Compound  Symmetry  Case  experiment  Method  Result
yttria  Ia-3, cubic  on the lattice of La2O3  unstrained Y2O3 (cubic, Ia-3): band gap 5.6 eV  HSE06  calculated band gap 4.89 eV
Ni2RuTi2Si5  P4/mmm, tetragonal  -  -  PET-OMat-S (machine-learned potential)  mean atomic volume 13.0 Å^3/atom